Simulation summary

Compound & Case & Theory & Remark & Result \\
\hline
amorphous Ga-Zn mixed oxide with a molar Ga-to-Zn ratio of 2:1 & Ga atom (bonded to 4 O at 1.81 to 1.87 Å) (the highest in coupling of 4 such), pristine, quenched model 6 & r²SCAN with semicore states & such values missed their lab check; a learned potential made the glass & NQCC C_Q for Ga-71 -14.6 MHz \\
amorphous In-Ga mixed oxide with a molar In-to-Ga ratio of 1:2 & Ga atom (bonded to 5 O; 3.33 Å from the defect) at an O vacancy (charge +2; the missing O was bonded to 2 In and 1 Ga; nearest metals In at 2.1 Å, Ga at 2.2 Å, In at 2.5 Å, In at 2.9 Å and In at 3.1 Å) & LAK on r²SCAN geometries & such values missed their lab check; a learned potential made the glass; includes a lasting rearrangement of the glass & NQCC C_Q for Ga-71 22.5 MHz \\
amorphous Ga2O3 & Ga atom (neighbours O at 1.86, 1.86 and 1.87 Å; H at 1.56 Å; nearest metal Ga at 2.96 Å; 1.56 Å from the defect) at an O vacancy holding one H (charge +1; as H on metal; the missing O was bonded to 3 Ga; nearest metals Ga at 1.9 Å, Ga at 2.2 Å, Ga at 2.2 Å, Ga at 3.2 Å and Ga at 3.4 Å) & HSE06 on r²SCAN geometries & such values missed their lab check; a learned potential made the glass & NQCC C_Q for Ga-71 33.8 MHz; quadrupolar asymmetry 0.55 \\
amorphous Ga-Zn mixed oxide with a molar Ga-to-Zn ratio of 5:1 & Ga atom (bonded to 4 O; 3.73 Å from the defect) at an O vacancy (charge 0; the missing O was bonded to 3 Ga; nearest metals Ga at 1.6 Å, Ga at 1.6 Å, Ga at 2.9 Å, Zn at 3.7 Å and Ga at 3.7 Å) & HSE06 on r²SCAN geometries & such values missed their lab check; a learned potential made the glass & NQCC C_Q for Ga-71 11.0 MHz \\
amorphous In-Ga mixed oxide with a molar In-to-Ga ratio of 1:5 & Ga atom (bonded to 4 O; 2.94 Å from the defect) at interstitial H (charge -1; as a hydroxyl; nearest metals Ga at 2.2 Å, Ga at 2.3 Å, Ga at 2.3 Å, Ga at 2.6 Å and Ga at 2.7 Å) & r²SCAN & such values missed their lab check; a learned potential made the glass; metals trap two of the electrons, and in HSE06 such forms are almost never as stable as charge +1; includes a lasting rearrangement of the glass; the sign means little, as η is near 1 & NQCC C_Q for Ga-71 -19.9 MHz; quadrupolar asymmetry 0.94 \\